DFT results

We ran r2SCAN+rVV10 on a short-circuited metal-ferroelectric-metal capacitor with (001)-oriented Pca21 Hf0.5Zr0.5O2 and TiC(110) electrodes (8 cation planes thick, ordered alloy, rock-salt TiC strained to fit the film, single domain, polarization counted from cubic fluorite, planes counted from the interface that the polarization points away from) (remark: not checked against measurements; an electrode reconstructed; an interface reacted) and found that its DOS at the Fermi level in cation layer 7 is 0.011 per eV per cation and its DOS at the Fermi level in cation layer 8 is 0.10 per eV per cation. When a tetragonal P4mm KNbO3(001) ferroelectric capacitor with V(001) electrodes under short-circuit boundary conditions (16 cation planes thick, ending in NbO2 below and KO above, bcc V strained to fit the film, abrupt single-domain model, polarized away from the top interface, reached by spontaneous reversal from the opposite polarity, planes counted from the interface that the polarization points away from) is calculated with r2SCAN+rVV10 (remark: not checked against measurements; the electrode is strained by up to 5.8%), the DOS at the Fermi level in cation layer 7 is 0.0021 per eV per cation, the DOS at the Fermi level in cation layer 8 is 0.13 per eV per cation, the DOS at the Fermi level in cation layer 9 is 0.0019 per eV per cation, the DOS at the Fermi level in cation layer 10 is 0.12 per eV per cation, the DOS at the Fermi level in cation layer 11 is 0.0019 per eV per cation and the DOS at the Fermi level in cation layer 12 is 0.14 per eV per cation. When a short-circuited W(110)/HfO2(001)/W(110) capacitor with a polar Pca2_1 film (8 cation planes thick, bcc W strained to fit the film, abrupt single-domain model, polarization counted from cubic fluorite, with 1/2 O removed and 1/2 N added for each outermost cation at its top interface, polarized away from the top interface, planes counted from the interface that the polarization points away from) is calculated with r2SCAN+rVV10 (remark: not checked against measurements), the DOS at the Fermi level in cation layer 7 is 0.0085 per eV per cation and the DOS at the Fermi level in cation layer 8 is 0.24 per eV per cation. When (001)-oriented polar orthorhombic Hf0.5Zr0.5O2 (space group Pca2_1) between short-circuited titanium-terminated TiN(111) electrodes (8 cation planes thick, ordered alloy, rock-salt TiN strained to fit the film, abrupt single-domain model, polarization counted from cubic fluorite, polarized from bottom to top, with one O vacancy between cation planes 5 and 6 from the bottom, on a site that is threefold in the bulk, one per 79 Å², neutral cell, planes counted from the interface that the polarization points away from) is calculated with r2SCAN+rVV10 (remark: not checked against measurements; the film became distorted at an interface), the DOS at the Fermi level in cation layer 7 is 0.062 per eV per cation and the DOS at the Fermi level in cation layer 8 is 0.32 per eV per cation. When a short-circuited Au(111)/Hf0.5Zr0.5O2(001)/Au(111) capacitor with a polar Pca2_1 film (8 cation planes thick, ordered alloy, fcc Au strained to fit the film, abrupt single-domain model, polarization counted from cubic fluorite, polarized from bottom to top, with one O moved from the film's outermost layer into the electrode at the bottom interface, one per 79 Å², neutral cell, planes counted from the interface that the polarization points away from) is calculated with r2SCAN+rVV10 (remark: not checked against measurements; an electrode reconstructed), the DOS at the Fermi level in cation layer 7 is 0.0034 per eV per cation and the DOS at the Fermi level in cation layer 8 is 0.054 per eV per cation. We ran r2SCAN+rVV10 on a shorted capacitor of polar (Pca21) Hf0.5Zr0.5O2 (001) between ZrN(001) electrodes (8 cation planes thick, ordered alloy, rock-salt ZrN strained to fit the film, abrupt single-domain model, polarization counted from cubic fluorite, polarized from bottom to top, with one O moved from the film's outermost layer into the electrode at the bottom interface, one per 53 Å², neutral cell, planes counted from the interface that the polarization points away from) (remark: not checked against measurements; the defect may be spread over several sites) and found that its DOS at the Fermi level in cation layer 7 is 0.034 per eV per cation and its DOS at the Fermi level in cation layer 8 is 0.12 per eV per cation. When a tetragonal P4mm PbZr0.5Ti0.5O3(001) ferroelectric capacitor with Cu(001) electrodes under short-circuit boundary conditions (16 cation planes thick, ending in (Zr,Ti)O2 below and PbO above, ordered alloy, fcc Cu strained to fit the film, single domain, polarized away from the top interface, planes counted from the interface that the polarization points away from) is calculated with r2SCAN+rVV10 (remark: not checked against measurements; an interface reacted), the DOS at the Fermi level in cation layer 7 is 5.5e-06 per eV per cation, the DOS at the Fermi level in cation layer 8 is 2.2e-06 per eV per cation, the DOS at the Fermi level in cation layer 9 is 7.3e-07 per eV per cation, the DOS at the Fermi level in cation layer 10 is 1.6e-05 per eV per cation, the DOS at the Fermi level in cation layer 11 is 8.2e-06 per eV per cation and the DOS at the Fermi level in cation layer 12 is 0.00030 per eV per cation. When a slab of Pca2_1 Hf0.5Zr0.5O2(111) in contact on both sides with the (111) surface of short-circuited platinum electrodes (10 cation planes thick, ordered alloy, fcc Pt strained to fit the film, abrupt single-domain model, polarization counted from cubic fluorite, planes counted from the interface that the polarization points away from) is calculated with r2SCAN+rVV10 (remark: not checked against measurements; an electrode reconstructed), the DOS at the Fermi level in cation layer 7 is 5.6e-06 per eV per cation, the DOS at the Fermi level in cation layer 8 is 0.00012 per eV per cation, the DOS at the Fermi level in cation layer 9 is 0.0023 per eV per cation and the DOS at the Fermi level in cation layer 10 is 0.038 per eV per cation. We ran r2SCAN+rVV10 on a shorted capacitor of wurtzite AlN (0001) between O-ended RuO2(101) electrodes (8 cation planes thick, rutile RuO2 strained to fit the film, single domain, polarized from bottom to top, with one N vacancy in the outermost layer at the bottom interface, one per 50 Å², neutral cell, planes counted from the interface that the polarization points away from) (remark: not checked against measurements; an electrode reconstructed; the defect may be spread over several sites) and found that its DOS at the Fermi level in cation layer 7 is 0.0017 per eV per cation and its DOS at the Fermi level in cation layer 8 is 0.014 per eV per cation. When the TiN/Al0.67Sc0.33N/TiN stack in short circuit ((0001)-oriented wurtzite film, Ti-terminated (111) electrodes) (8 cation planes thick, ordered alloy with zigzag chains of the rarer cation, rock-salt TiN strained to fit the film, abrupt single-domain model, polarized from bottom to top, with one added H atom in the layer of cation plane 4 from the bottom, one per 55 Å², neutral cell, planes counted from the interface that the polarization points away from) is calculated with r2SCAN+rVV10 (remark: not checked against measurements; the electrode is strained by up to 5.6%), the DOS at the Fermi level in cation layer 7 is 0.0051 per eV per cation and the DOS at the Fermi level in cation layer 8 is 0.017 per eV per cation.